DFT results

crystal	space group	case	functional	remark	result
a-InGaZnO<sub>4</sub> cooled at a rate of 3 × 10¹² K/s	-	O atom (bonded to 2 In, 1 Ga and 1 Zn; 2.51 Å from the defect) at interstitial H (charge -1; as a hydroxyl; nearest metals Zn at 2.3 Å, Ga at 2.3 Å, In at 2.5 Å, Ga at 2.8 Å and In at 2.8 Å)	r2SCAN	not checked against measurements; a learned potential made the glass; it may ionize in a larger cell; metals trap two of the electrons, and in HSE06 such forms are almost never as stable as charge +1; without the cell's charged background, about 0.2 eV higher per unit of positive charge; with the core hole its sign may differ	O 1s binding energy shift without final-state effects, relative to the O average in the defect-free film 0.05 eV; change in the atom's initial-state O 1s binding energy on introducing the defect -0.13 eV
gas-phase SiH<sub>2</sub>ClI fragmenting into SiHClI and atomic hydrogen	-	-	CCSD(T)//ωB97X-D3(BJ)	not checked against measurements	bond dissociation energy at 0 K 3.80 eV
single silicon solute atom on a substitutional site 1.8 Å below the (100) surface of iridium	-	-	rev-vdW-DF2	the real surface reconstructs, unlike this one	height of Si relative to the top atomic plane of the clean surface -1.81 angstrom; Δr(Si) relative to the lattice site 0.01 angstrom; d<sub>min</sub>(Si–Ir) 2.57 angstrom; Si Bader charge 1.11 e; maximum displacement of the host atoms 0.08 angstrom
appearance of F⁺ from gaseous ZrF<sub>2</sub>(OH) under electron impact (co-products: ZrF(OH) + 2 e⁻)	-	-	PBE0-D3(BJ)//ωB97X-D3(BJ)	not checked against measurements; a ground state's spin is unsure	thermochemical threshold E<sub>th</sub>(0 K) 24.23 eV
Ru(CO)<sub>2</sub>* fragmentation step giving Ru(CO)* + CO* on an Ru(10-11) slab	-	-	rev-vdW-DF2	this method missed its lab check	activation energy from the adsorbed reactant 0.39 eV
C<sub>2</sub>H<sub>2</sub> on tetragonal WSi<sub>2</sub>(112) with Si termination	-	-	detailed balance with unit sticking on RPBE//rev-vdW-DF2	the same calculation in rev-vdW-DF2 missed its lab check on binding energies	base-10 logarithm of the desorption rate constant in s⁻¹ at 200 °C 1.2; base-10 logarithm of the desorption rate constant in s⁻¹ at 300 °C 4.0; base-10 logarithm of the desorption rate constant in s⁻¹ at 400 °C 6.0
the gas-phase dissociative electron attachment e⁻ + InMeF2 → InF2⁻ + CH3	-	-	B2GP-PLYP-D3(BJ)//ωB97X-D3(BJ)	not checked against measurements	thermochemical threshold E<sub>th</sub>(0 K) -0.54 eV
one Co atom on a free-standing 1H-WSe<sub>2</sub> sheet with a WSe3 vacancy complex cut from the top side, three Se neighbours of the missing W being absent	-	-	r2SCAN+rVV10	this method missed its lab check	binding energy at the most stable site, relative to the free atom (positive = bound) 4.98 eV; energy at the top of the pass-through barrier, relative to the atom far from the sheet -4.78 eV; most favorable site energy measured from bulk cobalt -0.09 eV; energy at the through-sheet saddle point with respect to bulk cobalt 0.11 eV; energy change from an adatom on the pristine sheet to the most stable site -3.27 eV; ΔE<sub>TS</sub> for passing through the sheet (ref. adatom on pristine sheet) -3.07 eV
CoCl<sub>2</sub> (bulk)	R-3m	etch reaction CoCl2(s) + 2 pyridine(g) → CoCl2(py)2(g) (py = pyridine)	r2SCAN+rVV10	-	energy of the overall reaction per atom removed -0.43 eV
zincblende silicon carbide	-	bromine dopant on a carbon site, under the most favourable growth conditions for the dopant, Δμ_Br = -1.15 eV and Δμ_C = -0.59 eV relative to the elemental phases	r2SCAN with HSE06 band edges	not converged with the cell's size; an unsure finite-size correction; not checked against measurements	formation energy at the VBM for charge state +3 2.13 eV; formation energy for E<sub>F</sub> in the middle of the band gap 5.47 eV
RuI<sub>2</sub>* → RuI* + I* on Ru/Si-terminated RuSi(110) with the CsCl structure	-	-	harmonic transition-state theory on RPBE//rev-vdW-DF2	-	log₁₀ of the forward rate constant k<sub>f</sub> (s⁻¹) at 200 °C 6.1; log₁₀ of the forward rate constant k<sub>f</sub> (s⁻¹) at 300 °C 7.2; log₁₀ of the forward rate constant k<sub>f</sub> (s⁻¹) at 400 °C 8.1; common logarithm of the rate constant of the back reaction in s⁻¹ per site, at 300 °C and unit coverages 10.9
amorphous In-Ga-Zn oxide (In:Ga:Zn = 4:2:3)	-	Zn atom (bonded to 5 O at 2.02 to 2.20 Å), defect-free, quenched sample 1	r2SCAN with semicore states	such values missed their lab check; a learned potential made the glass	C_Q(⁶⁷Zn) 15.1 MHz
surface dissociation step Ti(NH<sub>3</sub>)I* + * → Ti(NH<sub>2</sub>)I* + H* on N/Ti-terminated TiN(100)	-	-	RPBE//rev-vdW-DF2	-	activation energy from the adsorbed reactant 0.70 eV
Si(100)-(2×1), with one H on each dimer atom	-	tricarbonyl(1,3-cyclohexadiene)ruthenium adsorbed, 1.18 nm² cell, gas at 10 Pa	transition-state theory on rev-vdW-DF2//r2SCAN+rVV10	not checked against measurements	log₁₀ of the equilibrium fractional surface coverage of the undissociated molecule at 250 °C, reactions excluded -10.1
dihafnium silicide (Hf<sub>2</sub>Si)	I4/mcm, tetragonal	randomly placed Si vacancies, 6.2 defects per 100 lattice sites, i.e. 19% of the Si sublattice	PBEsol	-	Fermi-level DOS per atom 0.53 states/(eV atom)
As-substituted 2H-WS<sub>2</sub> (P63/mmc, 1.56% of S replaced, N_As = 5.7×10²⁰ cm⁻³)	-	bulk layered compound, periodic impurities in the neutral charge state, lattice vectors from r2SCAN+rVV10 before doping, SOC off	TASK on r2SCAN+rVV10 geometries	not checked against measurements	distance of E<sub>F</sub> below the VB edge 0.343 eV; energy difference between the conduction band edge and the Fermi level (E<sub>c</sub> − E<sub>F</sub>) 1.663 eV